Relaxed structures from a DFT study of interstitial H near the interface of amorphous Al2O3 on amorphous Si3N4

They can include metastable forms and reference structures, such as a clean host or a free molecule. Learned potentials proposed many of the starting structures, and made any amorphous part.

A periodic cell (Al52HN72O78Si54, charge -1), relaxed in r2SCAN:
257
Lattice="11 0 0 0 11 0 0 0 22.616" pbc="T T T"
Si 5.885 1.109 0.196
N 6.737 2.62 0.163
O 0.175 4.713 0.234
N 4.598 4.888 0.203
Si 0.902 6.18 0.155
N 10.741 1.917 0.4
N 0.104 10.212 0.428
O 0.031 7.506 0.527
Si 10.132 8.862 0.709
Al 1.986 9.857 0.73
N 2.337 3.182 0.771
Al 8.765 2.38 0.892
Si 5.748 3.838 0.942
O 8.629 0.546 1.095
Si 3.194 1.688 1.095
Si 3.213 4.588 1.22
N 2.242 6.006 1.162
N 1.953 0.582 1.27
Si 3.323 7.3 1.416
N 6.868 9.132 1.381
Si 0.292 0.638 1.501
H 4.791 2.921 1.488
N 8.751 6.046 1.633
N 6.108 0.608 1.813
N 2.465 8.651 2.015
Si 7.522 10.693 1.976
N 6.42 4.631 2.335
N 9.476 8.986 2.251
N 4.681 6.978 2.435
Si 5.839 8.331 2.537
Si 8.122 4.73 2.61
Si 8.645 7.474 2.611
N 3.913 1.687 2.67
N 8.82 3.151 2.652
Si 4.947 0.365 3.04
N 3.681 4.426 2.96
N 10.889 0.317 3.14
N 4.793 9.578 3.124
Si 5.091 5.417 3.171
N 7.089 7.477 3.36
Si 3.136 9.272 3.462
Si 9.686 10.117 3.583
N 8.08 10.763 3.64
Si 3.338 2.885 3.73
N 2.692 10.864 3.924
N 1.648 2.485 3.991
N 9.523 7.203 4.013
Si 1.27 0.821 4.089
N 0.373 4.919 4.125
Si 8.834 3.101 4.407
N 8.418 4.971 4.418
N 5.606 0.683 4.566
Si 10.146 5.801 4.669
Si 7.212 6.407 4.708
N 5.681 5.613 4.799
Si 7.213 0.418 4.979
Si 0.688 3.557 4.981
N 2.722 8.756 5.133
N 10.024 9.493 5.167
N 7.66 2.188 5.282
N 4.003 2.767 5.36
N 10.205 2.789 5.49
Si 9.342 7.946 5.549
Si 2.652 10.464 5.603
N 1.117 0.271 5.745
Si 4.869 1.359 5.902
N 7.642 7.45 5.99
N 10.248 6.66 6.204
N 7.19 10.288 6.348
Si 5.178 5.508 6.423
Si 10.843 10.41 6.379
N 1.473 3.711 6.525
Si 2.933 7.804 6.492
N 3.78 0.252 6.617
Si 3.145 3.422 6.698
N 4.618 7.219 6.722
Si 7.16 2.894 6.8
N 9.698 0.495 7.061
N 3.764 4.937 7.062
Si 7.182 8.641 7.081
N 6.03 1.628 7.19
Si 10.013 2.157 7.165
N 6.264 4.369 7.266
N 1.824 6.712 7.258
Si 0.141 6.483 7.577
N 0.423 9.413 7.641
Si 8.329 10.678 7.564
N 8.753 8.992 7.715
N 8.603 2.876 7.821
N 3.172 8.955 7.855
N 3.47 2.505 8.131
Si 0.856 3.903 8.147
Si 3.506 0.811 8.216
Si 4.547 7.977 8.243
Si 2.913 5.814 8.261
N 0.232 2.357 8.481
N 10.672 5.05 8.484
N 6.172 8.406 8.562
Si 10.138 8.845 8.636
Si 1.809 9.628 8.642
N 2.033 0.297 8.835
Si 6.245 1.115 8.835
Si 6.027 4.061 9.041
N 10.649 7.348 8.974
N 7.591 0.046 9.07
N 2.128 4.574 9.088
N 4.751 0.474 9.379
N 3.811 6.861 9.4
Si 8.283 3.244 9.481
N 6.691 2.549 9.588
Si 3.249 3.407 9.601
N 7.497 4.816 9.582
Si 1.169 1.516 9.685
N 4.653 4.291 10.011
Si 10.575 6.02 9.961
N 9.908 9.778 9.994
Si 6.187 8.434 10.296
N 1.594 9.127 10.279
Si 8.376 10.327 10.445
N 2.322 2.431 10.638
Al 3.062 8.108 10.702
N 9.345 3.076 10.823
Si 7.657 5.741 10.906
O 9.213 6.175 10.944
O 6.287 6.743 10.851
N 4.696 9.098 10.852
N 0.265 0.822 10.986
Al 4.558 5.795 11.046
Si 0.295 10.033 10.97
Si 4.579 10.844 10.95
O 0.722 5.925 11.069
N 7.471 9.041 11.205
Si 9.838 1.602 11.569
N 8.649 0.437 11.677
O 3.252 0.097 11.944
O 3.427 6.901 11.956
N 5.677 0.444 12.123
Al 2.651 1.755 12.317
Al 9.23 4.015 12.427
O 7.658 4.972 12.44
O 10.991 9.576 12.445
O 4.97 5.17 12.792
Al 0.949 5.815 12.77
Al 7.353 0.323 12.898
Al 7.304 8.472 12.987
O 3.987 2.779 13.063
O 9.825 2.337 13.186
O 1.994 4.456 13.348
O 10.568 4.726 13.262
Al 5.352 1.782 13.427
Al 4.739 10.261 13.406
Al 4.3 7.276 13.476
O 6.159 7.252 13.478
O 1.437 1.714 13.713
O 1.154 7.21 13.709
Al 9.936 9.739 13.733
Al 6.496 5.499 13.812
O 8.883 8.28 13.805
O 7.088 1.803 13.918
Al 0.634 3.376 13.917
Al 3.69 4.412 13.933
O 3.928 8.88 13.93
O 6.62 9.864 13.895
O 8.745 10.928 14.258
O 4.48 0.619 14.483
O 3.817 6.176 14.766
Al 8.815 1.729 14.852
O 0.282 9.881 14.899
O 7.888 5.976 15.049
Al 0.893 8.219 15.019
Al 1.009 0.549 15.06
O 5.966 4.289 15.129
Al 8.831 7.426 15.405
O 8.768 3.44 15.491
O 3.407 3.686 15.643
Al 7.482 10.287 15.566
O 10.512 1.273 15.706
O 0.572 3.581 15.687
O 10.545 7.413 15.953
O 2.354 0.14 16.107
Al 4.27 0.289 16.208
Al 7.478 4.586 16.171
Al 3.109 6.783 16.226
O 2.207 8.302 16.191
O 8.121 8.789 16.321
O 8.178 0.892 16.44
O 6.04 10.736 16.419
Al 4.97 3.488 16.512
O 1.771 5.696 16.59
Al 10.088 3.595 16.659
Al 2.001 3.94 16.687
O 4.875 1.788 16.911
Al 0.192 6.318 17.191
Al 6.624 1.345 17.304
O 6.804 3.234 17.345
O 9.813 5.214 17.326
Al 2.357 9.731 17.271
Al 9.939 0.828 17.364
O 6.809 5.716 17.48
O 4.171 6.871 17.607
O 4.007 10.133 17.596
O 9.612 2.505 17.97
O 9.611 10.198 18.035
O 4.529 4.203 18.079
Al 5.877 7.018 18.154
Al 8.241 8.981 18.218
O 0.52 0.817 18.34
O 1.537 3.414 18.298
O 6.389 8.651 18.275
O 1.386 9.277 18.616
Al 5.433 10.12 18.655
O 6.711 0.413 18.842
Al 6.304 4.438 18.763
O 0.825 6.463 18.811
O 8.999 7.459 18.785
Al 3.723 6.198 19.25
Al 0.021 10.307 19.285
Al 1.499 1.924 19.418
Al 9.243 5.787 19.359
Al 9.212 3.173 19.536
O 7.956 4.512 19.525
O 3.288 1.788 19.709
Al 4.038 3.373 19.651
O 10.386 4.467 19.746
O 5.453 6.131 19.705
Al 1.127 4.823 19.945
Al 1.316 7.826 19.88
O 2.967 4.802 19.974
O 3.138 7.686 19.985
O 8.051 9.473 20.047
O 5.717 3.454 20.169
O 4.532 10.16 20.174
Al 7.916 0.329 20.299
O 9.807 0.294 20.43
O 8.105 2.13 20.371
O 10.896 8.805 20.407
Al 9.245 8.197 20.579
O 1.405 0.512 20.679
O 1.076 3.134 20.911
Al 3.328 0.325 20.968
O 9.215 6.475 21.052
Al 7.224 3.548 21.249
O 1.168 6.328 21.163
Al 4.125 8.679 21.177
O 5.946 8.085 21.407
Al 10.944 0.513 21.697
O 6.777 0.025 21.779
O 2.839 9.721 21.848
Al 5.438 6.311 21.883
O 6.942 5.345 21.963
Al 7.063 9.215 22.175
O 8.849 3.786 22.255
O 8.864 8.752 22.272
N 4.221 1.137 22.424
Al 8.661 5.537 22.467
O 3.996 7.49 22.535
Si 0.826 3.228 22.575

A periodic cell (Al52HN72O78Si54, net moment 1 μB), relaxed in r2SCAN:
257
Lattice="11 0 0 0 11 0 0 0 22.616" pbc="T T T"
O 3.904 7.63 0.118
Si 5.827 1.035 0.161
N 6.39 2.669 0.158
O 0.16 4.673 0.221
Si 0.832 6.184 0.161
N 10.886 1.952 0.368
N 4.537 5.018 0.432
N 0.06 10.245 0.435
O 10.962 7.529 0.517
Si 10.059 8.9 0.713
Al 1.959 9.832 0.724
N 2.408 3.189 0.75
Si 5.96 4.193 0.77
N 6.367 8.113 0.947
Si 3.225 1.661 1.046
Al 9.213 2.635 0.988
O 8.664 0.978 1.164
N 2.126 5.999 1.235
N 2.005 0.552 1.307
Si 3.149 4.618 1.334
Si 0.352 0.645 1.495
Si 3.164 7.299 1.569
N 6.113 0.217 1.659
N 8.765 6.082 1.657
N 2.32 8.671 2.104
N 9.342 9.051 2.227
Si 7.537 0.87 2.321
N 6.442 4.651 2.372
N 4.118 1.768 2.523
Si 8.661 7.506 2.638
Si 5.688 8.148 2.554
N 9.059 3.333 2.719
Si 8.165 4.796 2.677
N 4.472 6.904 2.653
H 7.044 2.136 2.829
Si 4.951 0.271 2.993
N 3.66 4.374 3.011
N 10.94 0.311 3.115
N 4.766 9.502 3.062
Si 5.053 5.35 3.244
N 7.071 7.512 3.345
Si 3.11 9.277 3.486
Si 9.655 10.187 3.553
N 8.182 0.044 3.701
Si 3.392 2.825 3.708
N 2.83 10.935 3.919
N 1.688 2.48 3.951
N 9.549 7.257 4.017
Si 1.321 0.819 4.062
N 0.416 4.96 4.163
N 5.642 0.646 4.523
Si 8.9 3.19 4.476
N 8.433 5.045 4.462
Si 10.198 5.868 4.688
Si 7.21 6.43 4.723
N 5.712 5.591 4.826
Si 0.743 3.572 4.977
Si 7.248 0.505 5.056
N 2.719 8.794 5.139
N 10.008 9.544 5.131
N 7.663 2.297 5.294
N 4.043 2.74 5.338
N 10.253 2.824 5.516
Si 9.345 8.004 5.566
Si 2.705 10.493 5.612
N 1.156 0.26 5.699
Si 4.911 1.345 5.877
N 7.639 7.497 5.97
N 10.267 6.724 6.209
Si 10.863 10.43 6.348
Si 5.2 5.527 6.448
N 7.221 10.318 6.356
N 1.524 3.69 6.514
Si 2.945 7.819 6.487
N 3.83 0.256 6.622
Si 3.193 3.414 6.686
N 4.633 7.239 6.71
Si 7.174 2.944 6.826
N 9.73 0.521 7.045
N 3.781 4.942 7.042
Si 7.19 8.674 7.084
N 6.07 1.633 7.165
Si 10.038 2.181 7.186
N 1.848 6.713 7.234
N 6.277 4.397 7.297
Si 0.17 6.503 7.57
N 0.442 9.431 7.612
Si 8.375 10.692 7.565
N 8.793 8.995 7.672
N 8.624 2.893 7.833
N 3.186 8.968 7.841
N 3.52 2.515 8.127
Si 0.886 3.914 8.132
Si 3.538 0.823 8.219
Si 2.935 5.818 8.247
Si 4.56 7.993 8.237
N 0.256 2.375 8.481
N 10.697 5.065 8.454
N 6.189 8.421 8.552
Si 10.168 8.853 8.619
Si 1.825 9.647 8.625
N 2.052 0.315 8.81
Si 6.27 1.111 8.821
N 10.694 7.363 8.969
N 7.621 0.048 9.059
Si 6.041 4.068 9.064
N 2.151 4.581 9.076
N 4.78 0.467 9.368
N 3.827 6.869 9.382
Si 8.295 3.244 9.494
N 6.702 2.546 9.576
Si 3.269 3.414 9.599
N 7.514 4.812 9.592
Si 1.189 1.524 9.681
Si 10.588 6.028 9.947
N 4.664 4.301 10.017
N 9.922 9.782 9.975
Si 6.199 8.436 10.291
N 1.609 9.142 10.259
Si 8.393 10.324 10.443
N 2.342 2.433 10.628
Al 3.071 8.115 10.692
N 9.356 3.071 10.829
O 6.299 6.749 10.838
N 4.706 9.098 10.836
Si 7.678 5.755 10.899
O 9.221 6.219 10.912
Si 4.594 10.844 10.943
N 0.279 0.823 10.972
Al 4.567 5.805 11.045
Si 0.309 10.036 10.957
O 0.727 5.907 11.057
N 7.482 9.044 11.196
Si 9.853 1.595 11.568
N 8.665 0.429 11.676
O 3.261 0.095 11.924
O 3.431 6.908 11.944
N 5.687 0.439 12.117
Al 2.661 1.751 12.311
Al 9.227 3.993 12.442
O 7.672 4.973 12.42
O 0.003 9.576 12.43
O 4.97 5.171 12.776
Al 0.946 5.801 12.76
Al 7.36 0.311 12.89
O 3.998 2.773 13.046
Al 7.303 8.463 12.974
O 9.836 2.319 13.186
O 1.995 4.442 13.33
O 10.568 4.713 13.257
Al 5.361 1.777 13.423
Al 4.742 10.255 13.399
O 6.156 7.245 13.47
Al 4.296 7.271 13.473
O 1.441 1.698 13.704
O 1.143 7.197 13.698
Al 9.935 9.724 13.711
Al 6.497 5.487 13.785
O 8.885 8.265 13.781
O 7.098 1.788 13.913
Al 0.64 3.362 13.907
Al 3.692 4.402 13.915
O 3.927 8.877 13.925
O 6.618 9.852 13.884
O 8.744 10.908 14.252
O 4.475 0.615 14.472
Al 8.818 1.702 14.844
O 3.805 6.164 14.754
O 0.266 9.863 14.893
Al 1.003 0.531 15.049
O 7.905 5.934 14.99
Al 0.871 8.198 15.011
O 5.965 4.252 15.084
Al 8.823 7.393 15.368
O 8.78 3.409 15.48
O 3.402 3.663 15.613
Al 7.474 10.259 15.554
O 10.508 1.255 15.708
O 0.574 3.565 15.678
O 10.527 7.377 15.944
O 2.339 0.123 16.107
Al 7.481 4.543 16.121
Al 4.258 0.266 16.193
Al 3.091 6.775 16.212
O 2.176 8.286 16.185
O 8.117 8.752 16.3
O 8.175 0.862 16.44
O 6.034 10.721 16.403
Al 4.97 3.457 16.477
O 1.76 5.684 16.595
Al 10.095 3.559 16.655
Al 2.009 3.933 16.667
O 4.86 1.763 16.906
Al 0.173 6.287 17.182
Al 6.609 1.322 17.293
O 6.795 3.213 17.325
Al 2.339 9.707 17.266
Al 9.908 0.793 17.352
O 9.809 5.168 17.351
O 6.86 5.696 17.381
O 4.16 6.89 17.575
O 3.995 10.098 17.571
O 9.596 2.474 17.971
O 4.497 4.181 18.02
Al 5.894 6.997 18.022
O 9.564 10.169 18.061
O 6.383 8.637 18.228
Al 8.212 8.935 18.195
O 0.487 0.779 18.331
O 1.498 3.413 18.277
O 1.375 9.251 18.63
Al 5.406 10.085 18.644
Al 6.279 4.484 18.736
O 6.696 0.382 18.841
O 0.761 6.433 18.821
O 8.982 7.436 18.806
Al 3.819 6.179 19.255
Al 10.993 10.268 19.278
Al 1.48 1.911 19.366
Al 9.212 5.755 19.358
Al 9.174 3.16 19.511
O 5.561 6.065 19.505
Al 4.013 3.352 19.574
O 7.917 4.482 19.567
O 3.261 1.764 19.653
O 10.354 4.439 19.798
Al 1.127 4.818 19.891
O 2.977 4.801 19.936
Al 1.29 7.791 19.879
O 3.107 7.611 20.001
O 5.688 3.42 20.116
O 7.973 9.414 20.085
O 4.456 10.139 20.142
Al 7.901 0.28 20.28
O 9.774 0.243 20.441
O 8.11 2.085 20.391
O 10.859 8.772 20.414
Al 9.208 8.171 20.586
O 1.372 0.533 20.667
Al 3.269 0.298 20.909
O 1.138 3.153 20.87
O 9.084 6.452 21.079
Al 4.016 8.653 21.148
Al 7.138 3.366 21.215
O 1.131 6.314 21.18
O 5.757 8.082 21.238
Al 10.924 0.516 21.677
O 2.71 9.684 21.791
O 6.777 10.997 21.761
Al 6.979 9.157 22.04
O 8.735 3.784 22.32
O 6.805 5.306 22.271
O 8.781 8.765 22.292
N 4.173 1.042 22.374
Si 0.942 3.253 22.509
Al 8.612 5.545 22.513
Al 5.471 6.673 22.487

A periodic cell (Al52HN72O78Si54, charge +1), relaxed in r2SCAN:
257
Lattice="11 0 0 0 11 0 0 0 22.616" pbc="T T T"
Si 0.873 6.188 0.141
Si 5.74 1.033 0.174
N 6.401 2.696 0.236
O 0.109 4.71 0.21
N 4.472 4.91 0.226
N 10.842 1.904 0.407
N 0.14 10.219 0.432
O 0.01 7.508 0.505
Si 5.922 4.322 0.741
Si 10.144 8.877 0.71
Al 2.03 9.863 0.718
N 2.317 3.224 0.776
O 8.602 0.643 1.075
Si 3.182 1.738 1.065
Al 9.136 2.364 1.065
H 6.976 2.498 1.061
N 2.179 6.04 1.192
N 2.027 0.57 1.322
Si 3.134 4.636 1.286
N 6.898 9.159 1.346
Si 3.303 7.32 1.4
Si 0.381 0.607 1.514
N 8.781 6.045 1.664
N 6.068 0.594 1.776
N 2.486 8.681 2.017
Si 7.513 10.726 1.954
N 6.43 4.663 2.317
N 9.501 9.009 2.251
N 4.702 7.001 2.368
N 4.056 1.893 2.529
Si 5.865 8.359 2.5
Si 8.666 7.502 2.623
N 8.871 3.174 2.703
Si 8.155 4.75 2.661
Si 4.886 0.406 3.046
N 3.684 4.496 2.96
N 10.945 0.327 3.136
N 4.834 9.594 3.107
Si 5.096 5.474 3.177
N 7.096 7.492 3.33
Si 3.189 9.298 3.457
Si 9.706 10.144 3.584
N 8.102 10.813 3.605
Si 3.381 2.947 3.713
N 2.87 10.968 3.896
N 1.693 2.523 3.962
N 9.503 7.233 4.041
Si 1.349 0.854 4.069
N 0.374 4.943 4.115
N 8.42 4.99 4.436
N 5.624 0.742 4.533
Si 8.874 3.132 4.47
Si 10.175 5.849 4.689
Si 7.23 6.453 4.707
N 5.696 5.652 4.784
Si 7.228 0.455 4.96
Si 0.723 3.589 4.979
N 2.752 8.805 5.106
N 10.046 9.525 5.154
N 7.685 2.215 5.287
N 4.035 2.808 5.339
N 10.249 2.814 5.503
Si 9.339 7.994 5.593
Si 2.74 10.502 5.598
N 1.183 0.254 5.686
Si 4.91 1.408 5.895
N 7.636 7.489 5.987
N 10.264 6.699 6.213
N 7.216 10.326 6.323
Si 5.203 5.546 6.423
Si 10.889 10.435 6.359
N 1.507 3.738 6.514
Si 2.95 7.838 6.476
N 3.835 0.294 6.615
Si 3.179 3.456 6.693
N 4.639 7.26 6.704
Si 7.187 2.927 6.81
N 9.746 0.523 7.04
N 3.789 4.973 7.053
Si 7.183 8.682 7.08
N 6.06 1.661 7.183
Si 10.047 2.183 7.182
N 1.846 6.741 7.239
N 6.29 4.404 7.258
Si 8.369 10.71 7.535
Si 0.166 6.512 7.581
N 0.45 9.437 7.625
N 8.793 9.01 7.658
N 8.632 2.903 7.821
N 3.19 8.995 7.826
N 3.504 2.538 8.123
Si 0.883 3.933 8.143
Si 3.536 0.844 8.216
Si 4.561 8.012 8.232
Si 2.935 5.847 8.254
N 0.264 2.386 8.476
N 10.696 5.076 8.476
N 6.186 8.444 8.559
Si 10.161 8.871 8.622
Si 1.831 9.659 8.632
N 2.056 0.328 8.817
Si 6.272 1.134 8.827
N 7.621 0.061 9.042
Si 6.047 4.088 9.041
N 10.668 7.374 8.975
N 2.155 4.603 9.079
N 4.777 0.495 9.373
N 3.827 6.898 9.387
Si 8.303 3.272 9.482
N 6.714 2.572 9.576
Si 3.272 3.434 9.6
N 7.514 4.842 9.583
Si 1.193 1.539 9.684
N 4.674 4.32 10.01
Si 10.59 6.042 9.96
N 9.919 9.8 9.979
Si 6.195 8.459 10.298
N 1.611 9.155 10.267
Si 8.39 10.35 10.436
N 2.348 2.45 10.633
Al 3.072 8.126 10.704
N 9.364 3.099 10.82
Si 7.669 5.767 10.91
O 9.229 6.19 10.947
O 6.297 6.769 10.856
N 4.703 9.12 10.855
Si 4.59 10.866 10.944
N 0.281 0.843 10.979
Si 0.307 10.052 10.961
Al 4.576 5.813 11.057
O 0.737 5.938 11.067
N 7.478 9.071 11.206
Si 9.85 1.621 11.563
N 8.655 0.463 11.667
O 3.264 0.108 11.951
O 3.442 6.915 11.956
N 5.681 0.458 12.121
Al 2.647 1.766 12.317
Al 9.229 4.041 12.416
O 7.659 4.998 12.447
O 0 9.598 12.439
O 4.97 5.163 12.808
Al 0.942 5.818 12.77
Al 7.355 0.322 12.886
Al 7.288 8.479 12.983
O 3.981 2.777 13.087
O 9.833 2.354 13.188
O 10.555 4.746 13.268
Al 5.354 1.782 13.428
O 1.977 4.45 13.353
Al 4.709 10.269 13.383
Al 4.289 7.287 13.491
O 6.15 7.255 13.494
O 1.425 1.714 13.712
O 1.149 7.207 13.717
Al 9.928 9.73 13.718
Al 6.485 5.5 13.826
O 8.869 8.274 13.804
O 7.09 1.802 13.921
Al 0.603 3.372 13.902
Al 3.671 4.411 13.93
O 3.913 8.89 13.945
O 6.604 9.868 13.901
O 8.737 10.918 14.246
O 4.496 0.612 14.493
Al 8.796 1.724 14.829
O 3.805 6.172 14.774
O 0.255 9.866 14.914
Al 0.987 0.542 15.042
Al 0.872 8.204 15.028
O 7.858 5.971 15.094
O 5.956 4.286 15.177
Al 8.808 7.424 15.396
O 8.743 3.425 15.505
Al 7.45 10.263 15.56
O 10.493 1.272 15.708
O 0.536 3.59 15.682
O 3.384 3.686 15.664
O 10.516 7.382 15.963
O 2.326 0.141 16.101
Al 4.244 0.27 16.201
Al 7.47 4.572 16.197
Al 3.098 6.771 16.234
O 2.186 8.282 16.204
O 8.096 8.769 16.336
O 8.154 0.863 16.422
Al 4.943 3.47 16.509
O 6.021 10.677 16.49
O 1.756 5.689 16.619
Al 10.064 3.555 16.662
Al 1.961 3.933 16.673
O 4.884 1.768 16.898
Al 0.155 6.28 17.185
Al 9.895 0.786 17.339
Al 6.622 1.319 17.3
Al 2.31 9.726 17.257
O 6.832 3.191 17.391
O 9.774 5.166 17.387
O 6.822 5.667 17.589
O 4.172 6.809 17.627
O 3.957 10.116 17.589
O 9.576 2.46 17.977
O 4.559 4.155 18.116
O 9.544 10.177 18.069
Al 5.859 6.97 18.217
Al 8.199 8.941 18.223
O 0.476 0.782 18.328
O 1.466 3.421 18.295
O 6.364 8.606 18.311
O 1.331 9.252 18.601
Al 5.423 10.113 18.584
Al 6.309 4.326 18.773
O 0.759 6.421 18.821
O 8.953 7.43 18.839
O 6.721 0.4 18.852
Al 3.666 6.185 19.252
Al 10.972 10.272 19.272
Al 1.464 1.9 19.371
Al 9.198 5.741 19.364
Al 9.192 3.12 19.527
O 3.253 1.772 19.649
O 7.909 4.448 19.65
Al 4.012 3.349 19.659
O 10.33 4.423 19.815
O 5.373 6.132 19.824
Al 1.091 4.793 19.903
Al 1.269 7.807 19.855
O 2.935 4.775 19.964
O 3.088 7.686 19.958
O 7.99 9.436 20.118
O 4.521 10.163 20.129
O 5.691 3.405 20.239
Al 7.898 0.286 20.296
O 9.784 0.261 20.446
O 8.118 2.084 20.439
O 10.859 8.773 20.41
Al 9.214 8.153 20.604
O 1.387 0.514 20.663
Al 3.288 0.319 20.893
O 1.079 3.124 20.899
O 9.1 6.415 21.095
Al 4.088 8.7 21.125
O 1.143 6.3 21.155
Al 7.222 3.413 21.253
O 5.905 8.089 21.43
Al 10.943 0.486 21.686
O 6.72 0.06 21.775
Al 5.304 6.368 21.789
O 2.831 9.741 21.817
Al 7.072 9.22 22.131
O 6.826 5.257 22.186
N 4.132 1.172 22.348
O 8.879 8.76 22.282
O 8.708 3.679 22.447
Si 0.853 3.253 22.538
Al 8.735 5.471 22.545
O 3.902 7.477 22.474
